Calculated properties

When a (101̄0)-oriented trigonal Ti₆Pb₂O surface [P3̄m1] (5.1 Å film) is calculated with vdW-DF2, the average DOS within approximately ±0.2 eV of the Fermi level is 1.426 states/eV per atom.
When W2Mo5 [I4/mmm] is calculated with PBEsol, the lowest optical phonon frequency at Γ (imaginary shown as negative) is 87.07 cm^-1.
When a neutral Sc-on-Mg antisite (site 1 of 3) in CaMg5Sc4 [P4/mmm] (40-atom cell) is calculated with r2SCAN+D3(BJ)-ATM, the average DOS within approximately ±0.4 eV of the Fermi level is 1.021 states/eV per atom.
We ran PET-OMAD-S (machine-learned potential) on a (100)-oriented CrB-type VB surface (6.0 Å film) and found that its surface energy per unit area is 4.33 J m⁻².
We ran EAM (force field) on a (101̄0)-oriented trigonal PtAg surface [P3̄m1] (9.6 Å film) (remark: doubtful: the cells may differ in a second way, such as a distortion that only some of them made, so their differences needn't come from the stated change) and found that its surface energy per unit area is 1.52 J m⁻².
We ran r2SCAN+rVV10 on Sb_Mg× (site 2 of 5) in hexagonal Mg₁₅Sb [P6̄m2] (48-atom cell, Sb-rich) (remark: doubtful: it includes the strain energy of another functional's geometry) and found that its formation energy E_f is -0.43 eV.
When Sb_Si (site 4 of 4) in monoclinic Hf₂PdNiSi₄ [Pm] (1 in 16) is calculated with r²SCAN, the average DOS within approximately ±0.4 eV of the Fermi level is 0.448 states/eV per atom.
We ran r²SCAN on V_Pd× in rhombohedral CoPdSi₄ [R3̄m] (24-atom cell, from the pure elements) and found that its formation energy E_f is 2.65 eV.
We ran SG4 on a (110)-oriented cubic CaMgGa₂ surface [Fm3̄m] (9.8 Å film) (remark: doubtful: it includes the strain energy of another functional's geometry) and found that its surface energy per unit area is 0.81 J m⁻².
When a (110)-oriented cubic Sc₂RuIr surface [Fm3̄m] (9.0 Å film) is calculated with PBEsol, the average DOS within approximately ±0.2 eV of the Fermi level is 0.860 states/eV per atom.
We ran WC on a (110)-oriented tetragonal HfWO₄ surface [I4₁md] (4.8 Å film) (remark: doubtful: the gap is so narrow that the bands may be crossed or inverted) and found that its calculated direct gap Eg,dir is 0.225 eV.
When chalcopyrite AgGaSe₂ [I4̄2d] is calculated with HSE12, the calculated largest gap near EF is 1.741 eV and the calculated energy gap between occupied and unoccupied states is 1.741 eV. Measurements on it find a band gap of 1.83 eV (direct).